orthorhombic LaIr2Ga3 in Cmcm, Ir-193 Mossbauer data by DFT (r2SCAN) -> quadrupolar splitting for Ir -2.60 mm/s, principal EFG component V_zz at the Ir site -16.1 ×10²¹ V/m², Ir-site field-gradient asymmetry parameter 0.53
MnFe14Si in Cmmm by r2SCAN with spin–orbit coupling -> μ_orb of Mn (spins ∥ c) 0.005 Bohr magnetons, Mn orbital moment for magnetization along the b axis 0.002 Bohr magnetons
rhombohedral Rb2CoTe3O12 in R-3m by DFT (r2SCAN) -> rubidium 4p occupation number per atom 6.0, DOS-weighted average of E − E_VBM over occupied Rb 4p states -8.88 eV, cobalt 3d occupation number per atom 6.9, DOS-weighted average of E − E_VBM over occupied Co 3d states -2.90 eV, tellurium 5s occupation number per atom 0.7, DOS-weighted average of E − E_VBM over occupied Te 5s states -10.47 eV
tetragonal Co3Ga2Al in P4/mmm by DFT (r2SCAN) -> ε_1 at 633 nm 1.7
PbFI on Bi2Te3 by r2SCAN+rVV10 -> interface dipole energy -0.079 eV
GeSiTe3 in P-31m, neutral Ge vacancy, Ge-rich by r2SCAN+rVV10 -> defect formation energy 1.43 eV
cubic Ba2CaPdO6 in Fm-3m by DFT (r2SCAN) -> spin stiffness D 760 meV Å², A_ex 4.2 pJ/m
FeV2O4 in Fd-3m by r2SCAN0 -> calculated direct gap E_g^dir 3.34 eV
W3Cr on amorphous SiO2 by DFT (r2SCAN) (remark: a learned potential made the glass) -> unrelaxed W_ad 1.932 J/m2
trigonal Tl2SnAs2S6 in P-3 by r2SCAN+rVV10 and r2SCAN -> m_pol (holes) 2.1 m₀
orthorhombic barium titanium oxide in C222_1, Cl at the O position (Cl_O), site 4b at 0 0.52 0.25 by DD-RSH-CAM (remark: further charges may be stable) -> (0/+) donor level below the conduction band 0.52 eV
orthorhombic SrPt2Ga5 in Immm by DFT (r2SCAN) -> principal EFG component V_zz at the Pt site 5.27 ×10²¹ V/m², Pt-site field-gradient asymmetry parameter 0.47
amorphous O-Si-N (36.4 at.% Si and 18.2 at.% N, balance O), Si on the O site (Si_O), mean over sites by hybrid DFT (HSE06) (remark: this method missed its lab check in oxides; a learned potential made the glass; HSE06 spreads holes too much in silica) -> vertical (Franck–Condon) +2 → +1 transition level above the VBM 3.05 eV, E_c − E_vert(+2→+1) 2.40 eV, vertical (Franck–Condon) +1 → 0 transition level above the VBM 3.22 eV, E_c − E_vert(+1→0) 2.26 eV, vertical (Franck–Condon) 0 → +1 transition level above the VBM 0.59 eV, E_c − E_vert(0→+1) 4.83 eV
CuAu(101) on Si3N4(10−10) (α-silicon nitride structure) by r2SCAN+rVV10 with HSE06 band edges -> Schottky barrier Φ_n 4.40 eV
monoclinic BaY3Ir in P2_1/m by DFT (r2SCAN) -> Ba-site field-gradient asymmetry parameter 0.43, principal EFG component V_zz at the Ir site -23.9 ×10²¹ V/m², Ir-site field-gradient asymmetry parameter 0.42
monoclinic YAuSe2 in Pc by DFT (r2SCAN) -> principal EFG component V_zz at the Au site -26.9 ×10²¹ V/m², Au-site field-gradient asymmetry parameter 0.73, Au quadrupolar coupling constant C_Q (absolute value) 356 MHz, max. NQR freq. (Au) 193 MHz
amorphous Al0.9Ta0.1O1.6 on GaN by DFT (r2SCAN) (remark: a learned potential made the glass) -> dielectric layer mass density 3.754 g/cm^3, high-frequency dielectric constant of the insulator 2.881
monoclinic CaBi2O4 in C2/c, interstitial O (O_i), in the growth that favours it most by r2SCAN with HSE06 band edges -> energy of formation for net charge +1 with the electron chemical potential at the VBM 0.55 eV
Zr2Au3 in I4/mmm by DFT (r2SCAN) -> principal EFG component V_zz at the Zr site -0.27 ×10²¹ V/m²
monoclinic LaIrSi in P2_1/c, Ir-193 Mossbauer data by DFT (r2SCAN) -> quadrupolar splitting for Ir 7.65 mm/s, principal EFG component V_zz at the Ir site 48.8 ×10²¹ V/m², Ir-site field-gradient asymmetry parameter 0.31
La3CuSiS7 in P63 by r2SCAN with spin–orbit coupling -> intrinsic Seebeck coefficient at 900 K with DOS scattering -1151 μV K⁻¹
hexagonal GdHSe in P-6m2 by r2SCAN with spin–orbit coupling -> magnetocrystalline anisotropy constant 0.12 MJ/m³, magneto-crystalline anisotropy energy E_MCA 0.039 meV per magnetic atom
V2C/InGaP2 (001) by r2SCAN with HSE06 band edges (remark: this method failed its lab check) -> Schottky barrier Φ_n 0.86 eV, Schottky barrier Φ_p 0.87 eV
NbAuGa in P21/m by DFT (r2SCAN) -> principal EFG component V_zz at the Au site 3.33 ×10²¹ V/m², Au-site field-gradient asymmetry parameter 0.06